| Compound | Space group | Theory | Result |
|---|---|---|---|
| rhombohedral Zr₁₄Sc₇K₆O₁₄N₁₄ | R3 | r2SCAN | atomic volume 13 Å³ per atom |
| monoclinic TiAs₂O₇ | P2₁/c | HSE06 | computed smallest direct band-gap energy Eg,dir 4.86 eV; computed E_gap with SO coupling 4.86 eV; ρ 3.63 g/cc; decomposition energy (negative if stable) -67 meV/atom |